rev-vdW-DF2 predicts that Ru(cymene)(chd) adsorbed on Ru(0001) precovered with 5.7 NH per nm² (1.59 nm² cell, chd: 1,3-cyclohexadiene, cymene: p-cymene) has a q_Bader(ads) of -0.02 e, a ΔΦ_ads of -0.14 eV and a highest harmonic vibrational frequency of the adsorbate of 3089 cm⁻¹.
rev-vdW-DF2 gives NH3(ads) on (CH3)3CN-precovered Mo(110) with a (CH3)3CN areal density of 2.9 × 10^14 cm⁻² (lateral cell area: 1.75 nm²) a q_Bader(ads) of 0.05 e, a ΔΦ_ads of -0.25 eV and a highest harmonic vibrational frequency of the adsorbate of 3435 cm⁻¹.